DFT-r2SCAN predicts that MgO2Zn (Pmmn, No. 59) (under biaxial strain of -1.5% in the (100) plane) has a volume of 9.3 Å³ per atom.

GW (G0W0@r²SCAN) predicts that S4TeZn5 (R3m, No. 160) (under 3 GPa) has a calculated band gap Eg of 1.50 eV.